Calculations on triclinic Cr2Ti5O13 in #2 with HSE06 hybrid DFT yield a calculated energy band gap of 2.81 eV.

Calculations on Sc4GeSe2S in P2/m with HSE06 hybrid DFT yield a calculated energy band gap of 0.00 eV.